Relaxed structures from a DFT study of an adatom of F on free-standing monolayer WSe2 (2H) under 4% biaxial tension

They can include metastable forms and reference structures, such as a clean host or a free molecule. Learned potentials proposed many of the starting structures, and made any amorphous part.

A slab (FSe72W36, charge -1), relaxed in HSE06:
109
Lattice="20.5122 0 0 -10.2561 17.7641 0 0 0 19" pbc="T T F"
Se 0 1.968 7.075
Se 3.411 1.977 7.066
Se 6.835 1.972 7.069
Se 10.256 1.972 7.072
Se 13.678 1.972 7.071
Se 17.101 1.977 7.067
Se -1.707 4.934 7.076
Se 1.706 4.934 7.075
Se 5.125 4.936 7.072
Se 8.545 4.936 7.072
Se 11.967 4.935 7.072
Se 15.387 4.935 7.073
Se -3.417 7.896 7.076
Se 0 7.895 7.078
Se 3.417 7.896 7.076
Se 6.835 7.898 7.072
Se 10.256 7.898 7.07
Se 13.677 7.897 7.073
Se -5.127 10.858 7.075
Se -1.709 10.855 7.077
Se 1.709 10.855 7.077
Se 5.127 10.858 7.075
Se 8.54 10.861 7.066
Se 11.972 10.861 7.066
Se -6.842 13.819 7.074
Se -3.419 13.814 7.074
Se 0 13.814 7.076
Se 3.42 13.814 7.075
Se 6.842 13.819 7.075
Se 10.256 13.828 7.065
Se -8.556 16.771 7.064
Se -5.129 16.769 7.065
Se -1.709 16.774 7.072
Se 1.711 16.774 7.073
Se 5.13 16.769 7.067
Se 8.557 16.771 7.066
W -1.706 2.959 8.69
W 1.707 2.959 8.689
W 5.124 2.959 8.684
W 8.545 2.96 8.686
W 11.967 2.96 8.687
W 15.389 2.959 8.685
W -3.417 5.921 8.691
W 0 5.922 8.693
W 3.417 5.921 8.691
W 6.835 5.923 8.688
W 10.256 5.923 8.686
W 13.677 5.922 8.689
W -5.127 8.884 8.691
W -1.709 8.882 8.694
W 1.709 8.882 8.694
W 5.127 8.884 8.691
W 8.546 8.887 8.684
W 11.966 8.887 8.684
W -6.837 11.846 8.688
W -3.418 11.842 8.692
W 0 11.842 8.694
W 3.418 11.842 8.693
W 6.837 11.846 8.689
W 10.256 11.855 8.67
W -5.13 14.801 8.688
W -1.71 14.802 8.69
W 1.711 14.802 8.691
W 5.131 14.801 8.69
W 8.558 14.81 8.695
W 11.955 14.809 8.694
W -6.847 17.758 8.67
W -3.422 17.761 8.683
W 0 17.762 8.688
W 3.423 17.762 8.685
W 6.849 17.758 8.672
W 10.257 17.751 8.695
Se 0.001 1.963 10.308
Se 3.413 1.959 10.298
Se 6.833 1.971 10.299
Se 10.256 1.973 10.302
Se 13.68 1.971 10.301
Se 17.101 1.959 10.3
Se -1.708 4.93 10.308
Se 1.709 4.93 10.307
Se 5.126 4.93 10.304
Se 8.546 4.935 10.302
Se 11.966 4.935 10.303
Se 15.386 4.93 10.305
Se -3.42 7.895 10.308
Se 0 7.894 10.31
Se 3.42 7.894 10.308
Se 6.84 7.899 10.304
Se 10.256 7.901 10.3
Se 13.672 7.899 10.304
Se -5.131 10.858 10.307
Se -1.71 10.856 10.31
Se 1.71 10.856 10.31
Se 5.131 10.858 10.307
Se 8.557 10.87 10.299
Se 11.956 10.869 10.298
Se -6.845 13.821 10.306
Se -3.422 13.818 10.307
Se 0 13.818 10.308
Se 3.422 13.818 10.308
Se 6.846 13.821 10.308
Se 10.257 13.837 10.326
Se -8.561 16.766 10.323
Se -5.143 16.778 10.298
Se -1.714 16.778 10.303
Se 1.714 16.778 10.304
Se 5.144 16.779 10.299
Se 8.565 16.767 10.325
F 10.254 15.779 11.936

A slab (FSe72W36, charge -2, net moment 1 μB), relaxed in r2SCAN+rVV10:
109
Lattice="20.5869 0 0 -10.2934 17.8287 0 0 0 19" pbc="T T F"
Se 0 1.972 7.042
Se 3.422 1.98 7.033
Se 6.858 1.978 7.032
Se 10.294 1.979 7.033
Se 13.73 1.978 7.034
Se 17.165 1.98 7.033
Se -1.711 4.949 7.041
Se 1.714 4.95 7.04
Se 5.144 4.953 7.036
Se 8.576 4.954 7.034
Se 12.012 4.954 7.034
Se 15.444 4.953 7.035
Se -3.429 7.925 7.04
Se 0.001 7.924 7.042
Se 3.431 7.925 7.041
Se 6.862 7.929 7.037
Se 10.294 7.93 7.035
Se 13.727 7.927 7.036
Se -5.147 10.899 7.041
Se -1.714 10.895 7.042
Se 1.718 10.896 7.043
Se 5.149 10.9 7.042
Se 8.574 10.904 7.034
Se 12.014 10.904 7.034
Se -6.869 13.87 7.043
Se -3.433 13.865 7.04
Se 0.001 13.865 7.04
Se 3.436 13.865 7.041
Se 6.871 13.871 7.046
Se 10.294 13.879 7.036
Se -8.589 16.831 7.034
Se -5.151 16.83 7.033
Se -1.717 16.834 7.035
Se 1.719 16.835 7.036
Se 5.152 16.831 7.033
Se 8.589 16.832 7.036
W 5.143 2.968 8.649
W 8.576 2.97 8.648
W 12.011 2.97 8.648
W 15.447 2.97 8.649
W 10.294 5.945 8.649
W 10.294 11.901 8.643
W -6.876 17.82 8.642
W -3.436 17.826 8.648
W 3.438 17.825 8.65
W 6.875 17.821 8.643
W -1.711 2.967 8.657
W 1.712 2.969 8.657
W -3.429 5.941 8.655
W 0.002 5.942 8.658
W 3.43 5.941 8.656
W 6.861 5.945 8.652
W 13.728 5.944 8.651
W -5.146 8.916 8.656
W -1.714 8.914 8.659
W 1.716 8.914 8.659
W 5.147 8.917 8.657
W 8.579 8.922 8.651
W 12.011 8.921 8.65
W -6.863 11.891 8.658
W -3.43 11.887 8.658
W 0.001 11.885 8.659
W 3.434 11.887 8.66
W 6.865 11.889 8.659
W -5.15 14.854 8.657
W -1.717 14.856 8.655
W 1.718 14.856 8.656
W 5.151 14.858 8.658
W 8.593 14.865 8.668
W 11.997 14.864 8.667
W 0.001 17.826 8.651
W 10.294 17.815 8.667
Se 0.001 1.971 10.279
Se 3.426 1.967 10.267
Se 6.859 1.978 10.265
Se 10.293 1.981 10.265
Se 13.729 1.979 10.264
Se 17.162 1.968 10.268
Se -1.714 4.948 10.274
Se 1.716 4.949 10.275
Se 5.146 4.948 10.269
Se 15.442 4.949 10.269
Se 8.578 4.952 10.265
Se 12.01 4.953 10.265
Se -3.431 7.923 10.273
Se 0.001 7.923 10.276
Se 3.433 7.922 10.274
Se 6.866 7.927 10.27
Se 10.295 7.929 10.265
Se 13.723 7.926 10.27
Se -5.149 10.897 10.274
Se -1.715 10.895 10.276
Se 1.718 10.896 10.276
Se 5.151 10.898 10.276
Se 8.588 10.908 10.271
Se 12.002 10.908 10.269
Se -6.87 13.871 10.279
Se -3.433 13.868 10.275
Se 0 13.869 10.273
Se 3.435 13.869 10.276
Se 6.872 13.872 10.279
Se 10.295 13.888 10.301
Se -8.594 16.828 10.299
Se -5.161 16.839 10.266
Se -1.719 16.839 10.268
Se 1.72 16.84 10.269
Se 5.161 16.841 10.27
Se 8.596 16.829 10.299
F 10.295 15.842 11.968

A slab (FSe72W36, charge +1), relaxed in HSE06:
109
Lattice="20.5122 0 0 -10.2561 17.7641 0 0 0 19" pbc="T T F"
Se 0.03 2.001 7.146
Se 17.08 2.001 7.147
Se 6.829 13.777 7.146
Se 10.282 13.777 7.146
Se -8.499 16.775 7.146
Se 5.098 16.776 7.147
Se 3.437 1.975 7.166
Se 6.85 1.972 7.154
Se 10.261 1.972 7.154
Se 13.674 1.975 7.167
Se -1.701 4.929 7.17
Se 1.725 4.944 7.154
Se 5.141 4.932 7.154
Se 8.555 4.93 7.157
Se 11.97 4.932 7.154
Se 15.385 4.944 7.154
Se -3.41 7.892 7.155
Se 0.008 7.892 7.155
Se 3.427 7.891 7.158
Se 6.846 7.885 7.154
Se 10.264 7.885 7.154
Se 13.684 7.89 7.158
Se -5.117 10.85 7.155
Se 5.128 10.837 7.154
Se 8.555 10.839 7.166
Se 11.983 10.837 7.153
Se -1.701 10.851 7.159
Se 1.716 10.85 7.155
Se -6.829 13.812 7.169
Se -3.408 13.811 7.155
Se 0.007 13.811 7.155
Se 3.428 13.812 7.17
Se -5.103 16.772 7.153
Se -1.7 16.772 7.158
Se 1.702 16.772 7.154
Se 8.555 16.772 7.273
W 6.85 -0.001 8.775
W 10.261 -0.001 8.775
W 0.133 0.067 8.782
W 16.979 0.066 8.783
W -1.701 2.943 8.781
W 1.722 2.981 8.778
W 5.149 2.963 8.775
W 8.555 2.955 8.774
W 11.962 2.963 8.776
W 15.389 2.981 8.779
W -3.419 5.923 8.777
W 0.018 5.923 8.777
W 3.433 5.918 8.775
W 6.845 5.917 8.774
W 10.265 5.917 8.774
W 13.678 5.918 8.775
W -5.117 8.879 8.775
W -1.701 8.875 8.775
W 1.716 8.879 8.775
W 5.138 8.872 8.775
W 8.555 8.863 8.775
W 11.972 8.872 8.775
W -6.827 11.826 8.776
W -3.412 11.839 8.775
W 0.011 11.839 8.775
W 3.426 11.826 8.777
W 6.826 11.822 8.778
W 10.285 11.822 8.778
W 8.556 14.655 8.782
W -8.549 14.805 8.78
W -5.109 14.803 8.776
W -1.701 14.796 8.775
W 1.707 14.803 8.777
W 5.148 14.805 8.781
W -6.805 17.75 8.778
W 3.404 17.75 8.779
Se 8.556 16.772 10.098
Se 0.035 2.012 10.413
Se 3.442 1.977 10.389
Se 6.851 1.972 10.395
Se 10.259 1.972 10.396
Se 13.669 1.977 10.39
Se 17.076 2.012 10.414
Se -1.701 4.933 10.387
Se 1.727 4.948 10.399
Se 5.142 4.933 10.395
Se 8.555 4.93 10.391
Se 11.969 4.933 10.396
Se 15.384 4.948 10.4
Se -3.41 7.894 10.396
Se 0.009 7.894 10.396
Se 3.427 7.89 10.392
Se 6.846 7.884 10.395
Se 10.265 7.884 10.395
Se 13.683 7.89 10.392
Se -5.117 10.849 10.396
Se 1.715 10.849 10.396
Se 5.125 10.834 10.399
Se 8.555 10.835 10.389
Se 11.985 10.834 10.399
Se -1.701 10.851 10.391
Se -6.826 13.81 10.386
Se -3.407 13.81 10.396
Se 0.006 13.81 10.396
Se 3.424 13.81 10.387
Se 6.822 13.767 10.413
Se 10.289 13.767 10.413
Se -8.488 16.773 10.413
Se -5.099 16.771 10.399
Se -1.701 16.772 10.392
Se 1.698 16.771 10.4
Se 5.086 16.773 10.414
F 8.559 16.77 11.854

A slab (FSe72W36, net moment 1 μB), relaxed in HSE06:
109
Lattice="20.5122 0 0 -10.2561 17.7641 0 0 0 19" pbc="T T F"
Se 0 1.974 7.1
Se 3.413 1.98 7.091
Se 6.837 1.973 7.092
Se 10.257 1.972 7.094
Se 13.677 1.973 7.093
Se 17.101 1.98 7.091
Se -1.707 4.939 7.099
Se 1.707 4.939 7.098
Se 5.125 4.936 7.095
Se 8.546 4.935 7.094
Se 11.968 4.935 7.095
Se 15.388 4.936 7.096
Se -3.416 7.896 7.099
Se 0 7.897 7.1
Se 3.416 7.896 7.098
Se 6.834 7.896 7.095
Se 10.257 7.896 7.093
Se 13.679 7.896 7.096
Se -5.122 10.855 7.099
Se -1.707 10.854 7.1
Se 1.707 10.854 7.099
Se 5.122 10.855 7.098
Se 8.538 10.858 7.09
Se 11.975 10.858 7.09
Se -6.836 13.816 7.099
Se -3.415 13.812 7.098
Se 0 13.814 7.098
Se 3.416 13.812 7.098
Se 6.837 13.816 7.099
Se 10.257 13.824 7.086
Se -8.553 16.773 7.087
Se -5.126 16.769 7.09
Se -1.709 16.774 7.095
Se 1.71 16.774 7.095
Se 5.127 16.769 7.091
Se 8.554 16.773 7.087
W 6.834 -0.002 8.706
W -1.702 2.964 8.712
W 1.704 2.964 8.712
W 5.125 2.959 8.706
W 8.547 2.96 8.708
W 11.967 2.96 8.709
W 15.388 2.958 8.707
W -3.418 5.923 8.714
W 0 5.924 8.716
W 3.418 5.923 8.713
W 6.835 5.923 8.71
W 10.257 5.922 8.708
W 13.678 5.923 8.711
W -5.126 8.881 8.714
W -1.707 8.883 8.717
W 1.707 8.883 8.716
W 5.126 8.881 8.713
W 8.547 8.886 8.706
W 11.966 8.886 8.707
W -6.831 11.846 8.712
W -3.416 11.842 8.716
W 0 11.841 8.716
W 3.416 11.841 8.715
W 6.831 11.846 8.711
W 10.256 11.848 8.692
W -5.128 14.796 8.711
W -1.708 14.802 8.713
W 1.708 14.802 8.713
W 5.128 14.795 8.711
W 8.56 14.811 8.713
W 11.952 14.811 8.714
W 10.256 17.749 8.714
W -6.842 17.761 8.693
W 0.001 17.761 8.71
W 3.423 17.762 8.707
W 6.844 17.761 8.693
Se 0.001 1.968 10.328
Se 3.413 1.963 10.318
Se 6.835 1.972 10.322
Se 10.257 1.973 10.324
Se 13.679 1.972 10.322
Se 17.101 1.962 10.319
Se -1.708 4.935 10.331
Se 1.709 4.935 10.33
Se 5.127 4.931 10.326
Se 8.547 4.935 10.324
Se 11.966 4.935 10.325
Se 15.386 4.931 10.327
Se -3.418 7.895 10.332
Se 0 7.896 10.334
Se 3.419 7.895 10.33
Se 6.839 7.897 10.325
Se 10.256 7.899 10.322
Se 13.673 7.898 10.326
Se -5.127 10.856 10.33
Se -1.708 10.855 10.334
Se 1.708 10.855 10.333
Se 5.127 10.856 10.329
Se 8.553 10.867 10.317
Se 11.959 10.868 10.317
Se -6.841 13.819 10.327
Se -3.418 13.816 10.33
Se 0 13.817 10.33
Se 3.418 13.816 10.329
Se 6.842 13.819 10.326
Se 10.256 13.843 10.338
Se -8.565 16.765 10.336
Se -5.14 16.777 10.318
Se -1.712 16.778 10.326
Se 1.713 16.778 10.326
Se 5.142 16.777 10.318
Se 8.567 16.764 10.337
F 10.251 15.769 11.914

A slab (FSe72W36, net moment 1 μB), relaxed in HSE06:
109
Lattice="20.5122 0 0 -10.2561 17.7641 0 0 0 19" pbc="T T F"
Se 0.01 2 7.177
Se 3.421 1.974 7.2
Se 6.839 1.975 7.187
Se 10.253 1.978 7.189
Se 13.67 1.996 7.202
Se 17.062 2.063 7.158
Se -1.708 4.946 7.203
Se 1.713 4.945 7.184
Se 5.131 4.933 7.186
Se 8.548 4.934 7.191
Se 11.963 4.942 7.192
Se 15.375 4.977 7.184
Se -3.413 7.906 7.189
Se 0.002 7.9 7.184
Se 3.42 7.892 7.187
Se 6.841 7.889 7.188
Se 10.262 7.889 7.192
Se 13.684 7.9 7.192
Se 5.127 10.842 7.19
Se 8.565 10.84 7.202
Se 11.999 10.827 7.185
Se -5.116 10.855 7.189
Se -1.707 10.857 7.189
Se 1.706 10.851 7.185
Se 10.318 13.745 7.158
Se -6.826 13.812 7.205
Se -3.413 13.815 7.186
Se -0.005 13.815 7.186
Se 3.396 13.803 7.188
Se 6.811 13.783 7.195
Se -8.518 16.772 7.178
Se -5.115 16.774 7.186
Se -1.711 16.779 7.189
Se 1.697 16.782 7.191
Se 5.085 16.771 7.195
Se 8.503 16.752 7.349
W 6.837 0.003 8.806
W 10.248 0.005 8.806
W 13.653 0.007 8.811
W 0.113 0.065 8.807
W 16.932 0.176 8.816
W 1.703 2.982 8.807
W 5.136 2.964 8.805
W 8.545 2.96 8.806
W 11.954 2.972 8.809
W 15.381 3.027 8.811
W 18.798 2.96 8.811
W -3.427 5.943 8.81
W 0.012 5.935 8.806
W 3.422 5.919 8.804
W 6.836 5.919 8.805
W 10.257 5.922 8.809
W 13.673 5.937 8.811
W -5.118 8.888 8.811
W -1.704 8.885 8.806
W 1.708 8.88 8.803
W 5.129 8.871 8.804
W 8.552 8.867 8.809
W 11.978 8.872 8.811
W -6.823 11.824 8.811
W -3.413 11.845 8.807
W 0 11.842 8.804
W 3.409 11.833 8.805
W 6.833 11.82 8.81
W 10.312 11.807 8.811
W 8.618 14.576 8.817
W -5.109 14.806 8.808
W -1.711 14.802 8.805
W 1.696 14.799 8.806
W 5.087 14.779 8.812
W 11.963 14.799 8.813
W -6.822 17.747 8.808
Se 8.491 16.746 10.072
Se 0.014 2.004 10.441
Se 3.424 1.977 10.414
Se 6.838 1.975 10.424
Se 10.25 1.977 10.425
Se 13.667 1.997 10.419
Se -1.704 4.949 10.416
Se 1.716 4.948 10.427
Se 5.13 4.934 10.423
Se 8.545 4.933 10.423
Se 11.962 4.941 10.428
Se 15.375 4.979 10.438
Se -3.41 7.907 10.43
Se 0.004 7.902 10.426
Se 3.419 7.892 10.42
Se 6.837 7.888 10.424
Se 10.26 7.888 10.428
Se 13.685 7.901 10.431
Se 1.705 10.85 10.422
Se 5.122 10.839 10.422
Se 8.563 10.837 10.419
Se 12 10.826 10.438
Se -5.113 10.856 10.431
Se -1.704 10.858 10.423
Se -6.822 13.813 10.417
Se -3.41 13.815 10.427
Se -0.006 13.814 10.423
Se 3.39 13.799 10.428
Se 6.804 13.773 10.431
Se -8.514 16.774 10.441
Se -5.112 16.775 10.429
Se -1.712 16.778 10.422
Se 1.692 16.779 10.424
Se 5.074 16.769 10.432
Se 17.059 2.074 10.466
Se 10.325 13.737 10.466
F 8.526 16.768 11.842

A slab (FSe72W36, charge -1), relaxed in HSE06:
109
Lattice="20.5122 0 0 -10.2561 17.7641 0 0 0 19" pbc="T T F"
Se -0.007 1.972 7.076
Se 3.404 1.982 7.065
Se 6.827 1.977 7.069
Se 10.249 1.976 7.071
Se 13.671 1.976 7.071
Se 17.095 1.979 7.068
Se -1.714 4.938 7.076
Se 1.699 4.939 7.075
Se 5.117 4.94 7.072
Se 8.538 4.94 7.071
Se 11.96 4.94 7.071
Se 15.38 4.939 7.073
Se -3.424 7.9 7.076
Se -0.008 7.9 7.078
Se 3.409 7.901 7.076
Se 6.827 7.902 7.072
Se 10.249 7.903 7.069
Se 13.67 7.901 7.072
Se -5.134 10.862 7.074
Se -1.716 10.86 7.077
Se 1.702 10.86 7.078
Se 5.119 10.863 7.075
Se 8.532 10.865 7.065
Se 11.964 10.864 7.065
Se -6.848 13.823 7.073
Se -3.427 13.818 7.074
Se -0.007 13.819 7.076
Se 3.414 13.819 7.076
Se 6.835 13.824 7.076
Se 10.249 13.832 7.064
Se -8.563 16.776 7.064
Se -5.136 16.774 7.064
Se -1.717 16.779 7.072
Se 1.704 16.778 7.072
Se 5.124 16.773 7.068
Se 8.551 16.775 7.067
W 3.401 -0.001 8.67
W 6.826 0.002 8.683
W 10.249 0.002 8.687
W 13.672 0.001 8.685
W -1.713 2.963 8.69
W 1.699 2.964 8.689
W 5.116 2.963 8.683
W 8.538 2.964 8.685
W 11.96 2.964 8.686
W 15.382 2.963 8.685
W -0.008 5.926 8.693
W 3.409 5.926 8.69
W 6.828 5.927 8.687
W 10.249 5.927 8.685
W 13.67 5.927 8.688
W 17.088 5.925 8.691
W -1.716 8.887 8.694
W 1.701 8.887 8.694
W 5.12 8.888 8.69
W 8.539 8.891 8.683
W 11.958 8.891 8.683
W 15.378 8.888 8.69
W -3.426 11.847 8.692
W -0.007 11.847 8.694
W 3.411 11.847 8.693
W 13.668 11.85 8.688
W 6.83 11.85 8.689
W 10.249 11.859 8.67
W -5.138 14.806 8.687
W -1.718 14.806 8.69
W 1.703 14.806 8.691
W 5.124 14.805 8.69
W 8.552 14.813 8.696
W 11.949 14.813 8.693
W 6.843 17.761 8.675
W 10.251 17.755 8.696
Se -0.006 1.968 10.308
Se 3.405 1.963 10.298
Se 6.825 1.976 10.299
Se 10.249 1.978 10.301
Se 13.672 1.975 10.3
Se 17.094 1.963 10.3
Se -1.716 4.935 10.308
Se 1.702 4.935 10.307
Se 5.119 4.935 10.303
Se 8.539 4.939 10.301
Se 11.959 4.939 10.301
Se 15.378 4.935 10.304
Se -3.427 7.899 10.308
Se -0.008 7.899 10.31
Se 3.412 7.899 10.308
Se 6.833 7.903 10.303
Se 10.249 7.905 10.299
Se 13.664 7.903 10.303
Se -5.139 10.863 10.307
Se -1.718 10.861 10.31
Se 1.702 10.861 10.31
Se 5.124 10.863 10.308
Se 8.549 10.873 10.298
Se 11.949 10.873 10.297
Se -6.852 13.825 10.306
Se -3.43 13.823 10.306
Se -0.008 13.822 10.307
Se 3.415 13.822 10.308
Se 6.84 13.825 10.308
Se 10.251 13.838 10.323
Se -8.568 16.771 10.324
Se -5.151 16.783 10.297
Se -1.721 16.782 10.303
Se 1.706 16.782 10.304
Se 5.137 16.783 10.3
Se 8.562 16.769 10.328
F 10.249 15.795 11.936

A slab (FSe72W36, charge +1), relaxed in rev-vdW-DF2:
109
Lattice="20.6193 0 0 -10.3097 17.8569 0 0 0 19" pbc="T T F"
Se 0.02 2.016 7.103
Se 3.447 1.99 7.123
Se 6.877 1.987 7.112
Se 10.306 1.987 7.113
Se 13.736 1.989 7.125
Se 17.162 2.015 7.104
Se -1.719 4.96 7.126
Se 1.726 4.973 7.112
Se 5.16 4.962 7.112
Se 8.591 4.96 7.115
Se 12.023 4.962 7.112
Se 15.456 4.972 7.112
Se -3.437 7.938 7.113
Se 0.001 7.938 7.113
Se 3.437 7.936 7.116
Se 6.874 7.931 7.113
Se 10.308 7.931 7.112
Se 13.745 7.936 7.115
Se -5.154 10.911 7.113
Se -1.718 10.913 7.116
Se 1.718 10.912 7.115
Se 5.148 10.899 7.115
Se 8.591 10.901 7.125
Se 12.034 10.899 7.113
Se -6.874 13.889 7.127
Se -3.435 13.888 7.113
Se -0.001 13.888 7.115
Se 3.437 13.888 7.129
Se 6.855 13.855 7.106
Se 10.327 13.855 7.105
Se -8.554 16.866 7.104
Se -5.14 16.865 7.112
Se -1.718 16.865 7.116
Se 1.703 16.865 7.114
Se 5.117 16.866 7.106
Se 8.591 16.865 7.222
W 6.877 0.005 8.751
W 10.305 0.005 8.752
W 0.124 0.071 8.758
W 17.059 0.071 8.758
W 1.723 2.999 8.754
W 5.166 2.983 8.752
W 8.591 2.976 8.751
W 12.016 2.983 8.753
W 15.459 2.999 8.755
W 18.901 2.964 8.757
W 0.009 5.958 8.752
W 3.443 5.953 8.751
W 6.873 5.952 8.751
W 10.309 5.952 8.751
W 13.739 5.953 8.751
W 17.174 5.958 8.752
W -5.154 8.929 8.751
W -1.719 8.926 8.75
W 1.717 8.929 8.752
W 5.157 8.922 8.753
W 8.591 8.915 8.753
W 12.025 8.922 8.751
W -3.438 11.905 8.751
W 0.002 11.905 8.752
W 3.436 11.894 8.755
W 6.856 11.888 8.757
W 10.327 11.889 8.756
W 13.746 11.894 8.753
W 8.592 14.738 8.759
W -5.145 14.885 8.752
W -1.718 14.879 8.752
W 1.709 14.885 8.755
W 5.164 14.886 8.759
W 12.018 14.886 8.757
W -6.851 17.85 8.754
W 3.414 17.849 8.756
Se 8.592 16.865 10.084
Se 0.024 2.027 10.407
Se 3.451 1.992 10.384
Se 6.878 1.987 10.39
Se 10.304 1.987 10.391
Se 13.732 1.993 10.386
Se 17.159 2.027 10.408
Se -1.718 4.965 10.382
Se 1.728 4.977 10.393
Se 5.16 4.963 10.39
Se 8.591 4.96 10.387
Se 12.022 4.963 10.39
Se 15.455 4.977 10.393
Se -3.437 7.939 10.389
Se 0 7.939 10.389
Se 3.437 7.935 10.388
Se 6.873 7.929 10.391
Se 10.31 7.93 10.391
Se 13.746 7.936 10.387
Se -5.152 10.91 10.389
Se -1.719 10.912 10.385
Se 1.715 10.91 10.391
Se 5.145 10.895 10.396
Se 8.592 10.896 10.386
Se 12.038 10.895 10.394
Se 6.849 13.846 10.409
Se 10.334 13.847 10.408
Se -6.869 13.886 10.382
Se -3.434 13.887 10.389
Se -0.004 13.887 10.391
Se 3.432 13.886 10.385
Se -8.542 16.865 10.408
Se -5.136 16.864 10.393
Se -1.719 16.865 10.388
Se 1.698 16.865 10.395
Se 5.106 16.865 10.409
F 8.589 16.863 11.897

A slab (FSe72W36, net moment 1 μB), relaxed in rev-vdW-DF2:
109
Lattice="20.6193 0 0 -10.3097 17.8569 0 0 0 19" pbc="T T F"
Se 0.001 1.983 6.989
Se 3.434 1.984 6.982
Se 6.872 1.984 6.977
Se 10.308 1.984 6.977
Se 13.745 1.985 6.979
Se 17.181 1.991 6.978
Se -1.716 4.958 6.986
Se 1.718 4.96 6.984
Se 5.154 4.961 6.98
Se 8.59 4.961 6.978
Se 12.027 4.962 6.977
Se 15.464 4.964 6.979
Se -3.434 7.936 6.98
Se 0.002 7.936 6.982
Se 3.437 7.936 6.983
Se 6.872 7.937 6.98
Se 10.309 7.938 6.977
Se 13.748 7.938 6.977
Se -5.152 10.912 6.978
Se -1.716 10.911 6.98
Se 1.72 10.911 6.982
Se 5.155 10.912 6.984
Se 8.59 10.915 6.982
Se 12.033 10.912 6.977
Se -6.872 13.888 6.981
Se -3.434 13.886 6.978
Se 0.002 13.887 6.98
Se 3.44 13.888 6.986
Se 6.875 13.889 6.989
Se 10.314 13.889 6.979
Se -8.59 16.861 6.978
Se -5.151 16.861 6.977
Se -1.719 16.863 6.977
Se 1.715 16.863 6.979
Se 5.148 16.863 6.978
Se 8.592 16.865 6.992
W 6.874 -0.001 8.612
W 10.307 0 8.613
W 13.74 -0.001 8.614
W 17.162 0.012 8.611
W -1.716 2.974 8.623
W 1.716 2.978 8.621
W 5.155 2.976 8.614
W 8.59 2.976 8.612
W 12.026 2.978 8.612
W 15.462 2.982 8.614
W -3.437 5.954 8.616
W 0.002 5.953 8.619
W 3.438 5.952 8.618
W 6.872 5.953 8.615
W 10.309 5.953 8.612
W 13.745 5.955 8.613
W -5.153 8.929 8.614
W -1.717 8.928 8.616
W 1.719 8.928 8.618
W 5.156 8.928 8.618
W 8.591 8.929 8.614
W 12.029 8.929 8.612
W -6.87 11.903 8.614
W -3.435 11.904 8.614
W 0.002 11.903 8.616
W 3.437 11.902 8.619
W 6.871 11.906 8.621
W 10.317 11.903 8.612
W -8.59 14.88 8.618
W -5.151 14.879 8.614
W -1.718 14.879 8.614
W 1.717 14.881 8.616
W 5.158 14.88 8.623
W 8.603 14.87 8.628
W -10.294 17.852 8.628
W -6.868 17.852 8.612
Se 6.873 1.983 10.248
Se 10.308 1.985 10.248
Se 13.742 1.987 10.247
Se 8.592 4.96 10.248
Se 12.026 4.962 10.248
Se 10.311 7.937 10.248
Se 13.746 7.938 10.248
Se 12.032 10.911 10.249
Se 8.637 16.838 10.229
Se -5.151 16.862 10.249
Se -1.72 16.864 10.248
Se 0.003 1.988 10.262
Se 3.439 1.98 10.25
Se 17.177 1.992 10.251
Se -1.719 4.963 10.254
Se 1.72 4.962 10.255
Se 5.156 4.959 10.251
Se 15.461 4.966 10.25
Se -3.436 7.938 10.251
Se 0.001 7.937 10.254
Se 3.438 7.936 10.253
Se 6.875 7.936 10.251
Se -5.153 10.912 10.25
Se -1.717 10.912 10.251
Se 1.718 10.912 10.254
Se 5.154 10.91 10.255
Se 8.597 10.913 10.25
Se -6.87 13.887 10.251
Se -3.435 13.887 10.25
Se -0.001 13.888 10.251
Se 3.434 13.888 10.254
Se 6.871 13.884 10.262
Se 10.321 13.875 10.258
Se -8.573 16.862 10.258
Se 1.712 16.865 10.25
Se 5.145 16.866 10.251
F 9.503 16.341 12.023
